pseudomorphic Mg on bare TiN(100) by r2SCAN+rVV10 => lattice mismatch strain of the film against fcc (100) at the same volume per atom (positive if the film is stretched) -5.7 %
Zn on Cu(111) in pseudomorphic registry by r2SCAN+rVV10 => epitaxial strain vs. relaxed hcp (0001) of the film material (tension > 0) -3.0 %
Mg on Nb(100) in pseudomorphic registry by r2SCAN+rVV10 => lattice mismatch strain of the film against fcc (100) at the same volume per atom (positive if the film is stretched) 4.0 %
Pd on V(100) in pseudomorphic registry by r2SCAN+rVV10 => lattice mismatch strain with respect to the film's own fcc (100) (positive for a film in tension) 8.2 %, epitaxial strain relative to bcc (100) at the same volume per atom (positive = tensile) -3.6 %
Os grown pseudomorphically on the clean TaC(100) surface by r2SCAN+rVV10 => epitaxial strain relative to bcc (100) at the same volume per atom (positive = tensile) 3.9 %
pseudomorphic W on bare TiN(100) by r2SCAN+rVV10 => misfit strain εm of the film, referenced to its own bcc (100) (tensile positive) -5.5 %
Al on Hf(0001) in pseudomorphic registry by r2SCAN+rVV10 => lattice mismatch strain with respect to the film's own fcc (111) (positive for a film in tension) 12.9 %
Cu on Rh(111) in pseudomorphic registry by r2SCAN+rVV10 => lattice mismatch strain with respect to the film's own fcc (111) (positive for a film in tension) 6.4 %
pseudomorphic Ru on monolayer h-BN by r2SCAN+rVV10 => epitaxial strain vs. relaxed hcp (0001) of the film material (tension > 0) -7.3 %
pseudomorphic V on bare TaC(100) by r2SCAN+rVV10 => misfit strain εm of the film, referenced to its own bcc (100) (tensile positive) 5.8 %
Co on Rh(110) in pseudomorphic registry by r2SCAN+rVV10 => lattice mismatch strain of the film against fcc (110) at the same volume per atom (positive if the film is stretched) 8.9 %
Pt on Ir(100) in pseudomorphic registry by r2SCAN+rVV10 => lattice mismatch strain with respect to the film's own fcc (100) (positive for a film in tension) -2.3 %
Fe on V(100) in pseudomorphic registry by r2SCAN+rVV10 => misfit strain εm of the film, referenced to its own bcc (100) (tensile positive) 4.2 %
Au on Pt(111) in pseudomorphic registry by r2SCAN+rVV10 => lattice mismatch strain with respect to the film's own fcc (111) (positive for a film in tension) -4.3 %
pseudomorphic Zn on Mg(0001) by r2SCAN+rVV10 => epitaxial strain vs. relaxed hcp (0001) of the film material (tension > 0) 22.4 %, lattice mismatch strain of the film against fcc (111) at the same volume per atom (positive if the film is stretched) 16.8 %
Re on Pd(100) in pseudomorphic registry by r2SCAN+rVV10 => lattice mismatch strain of the film against fcc (100) at the same volume per atom (positive if the film is stretched) 0.3 %